DFT results

* α-cristobalite SiO2(101) surface with a single-silanol density of 4.9 nm⁻², reaction O-H* + P(NMe2)3 → O-P(NMe2)2* + HNMe2 (first ligand exchange), 1.63 nm² surface cell: RPBE//r2SCAN+rVV10 (remark: not checked against measurements) ΔE_ads before reaction (negative if bound) 0.08 eV, energy change on going from the separated reactants to the separated products -0.50 eV, reaction energy ΔE, separated reactants → separated products, at the most favorable site found -0.41 eV, energy change from separated reactants to products still adsorbed on the surface -0.45 eV, energy required to desorb the gaseous product -0.05 eV
* a-InGaZnO4 (low density, 5.24 g/cc), Zn atom (neighbours O at 1.91, 1.96, 2.00 and 2.29 Å; nearest metal Zn at 2.97 Å; 1.93 Å from the defect) at an O vacancy (charge +2; the missing O was bonded to 1 Ga and 2 Zn; nearest metals Zn at 1.9 Å, Zn at 2.0 Å, Ga at 2.2 Å, Zn at 3.3 Å and Ga at 3.5 Å): HSE06 on r2SCAN geometries (remark: such values missed their lab check; a learned potential made the glass) nuclear quadrupole coupling constant C_Q of ⁶⁷Zn 22.4 MHz, quadrupole asymmetry parameter η 0.25